Calculated properties

- ordered Cd<sub>0.5</sub>Mg<sub>0.5</sub>S<sub>0.5</sub>Se<sub>0.5</sub> [R3m]: LDA ρ 4.178 g/cm³, mean nearest-neighbour distance 2.471 Å, a 4.123 Å, lattice parameter c 20.07 Å, average nearest-neighbor distance at the 4-coordinate Mg site 2.501 Å
- RbAg<sub>2</sub>I<sub>3</sub> [Cmcm]: PBEsol ρ 5.084 g/cm³, mean nearest-neighbour distance 2.965 Å, a 11.02 Å, lattice parameter b 14.07 Å, lattice parameter c 5.743 Å, average nearest-neighbor distance at the 8-coordinate Rb site 3.798 Å
- PtCuAl [P3m1]: PBEsol ρ 11.41 g/cm³, mean nearest-neighbour distance 2.546 Å, a 2.809 Å, lattice parameter c 6.082 Å, average nearest-neighbor distance at the 12-coordinate Pt site 2.718 Å
- TaN [I4<sub>1</sub>md]: PBEsol ρ 15.19 g/cm³, mean nearest-neighbour distance 2.207 Å, a 2.891 Å, lattice parameter c 10.20 Å, average nearest-neighbor distance at the 6-coordinate N site 2.220 Å; vs experiment: TaN (phase not stated): density 14.1 g/cm³ (X-ray density)